Simulation summary

formula	symmetry	functional	result
HfCu23Al8	Fm-3m	r2SCAN meta-GGA	magnetic moment per atom 0.00 μB per atom
CrTi₃C	Pm-3m, #221	r2SCAN meta-GGA	volumetric mass density 4.65 g/cm3; energy relative to competing phases 162 meV/atom; E_coh 5.32 eV per atom; D(EF) 0.62 per eV per atom
Sc₂Si₂N₄Se	R-3m, #166	r²SCAN+rVV10	volumetric mass density 4.32 g/cm3; energy relative to competing phases 390 meV/atom; E_coh 5.78 eV per atom
Al₄RhYLaSi₂	Amm2, #38	r2SCAN meta-GGA	heat of formation -0.52 eV per atom
Cu3Be2O5	P42/mmc	HSE06 hybrid DFT	average altermagnetic spin splitting (HSE06) 0.396 eV
TaMn	Pm-3m	DFT (PBEsol)	modulus of rigidity (G) 117 GPa; Young's modulus E 306 GPa
SnSrCs₂I₆	Pmn2₁, #31	r2SCAN meta-GGA	average volume per atom 46.8 Å³/atom
InNiO₃	Pnma, #62	r²SCAN+U	volumetric mass density 7.24 g/cm3; energy relative to competing phases 68 meV/atom; D(EF) 0.14 per eV per atom
Bi₇Mg₁₂Sb	R-3, #148	HSE06 hybrid DFT	computed band gap 0.74 eV
Ru₂Cu₂O₅	P1, #1	r2SCAN meta-GGA	average volume per atom 11.1 Å³/atom
Fe₄DySi₂	Pnnm, #58	r2SCAN meta-GGA	volumetric mass density 7.40 g/cm3; energy relative to competing phases 20 meV/atom; D(EF) 0.42 per eV per atom
rubidium auride	P6₃/mmc, #194	HSE06 hybrid DFT	computed band gap 2.44 eV